{"formula": "Fe2CoAg", "sg": "Pmmm", "xc": "EAM (force field)", "shear modulus (Hill average) [GPa]": 39.90, "Young's modulus (Hill average) [GPa]": 108.2, "Poisson's ratio (Hill average)": 0.356, "longitudinal speed of sound in a polycrystal [km/s]": 4.518, "transverse speed of sound in a polycrystal [km/s]": 2.136, "elastic Debye temperature [K]": 302.6}